At the r2SCAN+rVV10 level, trigonal Ni3 Rh1 Se8 in P-3m1, trigonal shows a calculated bandgap of 0.00 eV.
According to DFT-HSE06, the (001) surface of TlCl in Fm-3m (12.7 Å film) has a calculated bandgap of 3.92 eV. Experimentally, bulk TlCl (cubic, Pm-3m) has a band gap of 3.2 eV.
According to DFT-PBEsol, hexagonal In2 Mn1 Zr6 in P-62m, hexagonal has a calculated bandgap of 0.00 eV.
According to r2SCAN+SOC, the (0001) surface of hexagonal Pt1 Rh3 in P6<sub>3</sub>/mmc, hexagonal (d<sub>slab</sub> = 6.6 Å) has a calculated bandgap of 0.00 eV.